Computed values

## rhombohedral La$_2$PbI$_2$ (R-3m, rhombohedral), neutral vacancy on the lead sublattice ($\mathrm{V_{Pb}}$), 35-atom cell, from the pure elements
PET-OMat-S+D3(BJ) (machine-learned potential) results
ΔE$_f$: 2.30 eV